Calculated properties

compound & symmetry & system & theory & energy relative to the Amm2 order with 53% unlike pairs [meV/atom] \\
\hline
Ba2AcLaO4I2 & Pm & Amm2 order with 76% unlike pairs & r²SCAN & -9.962 \\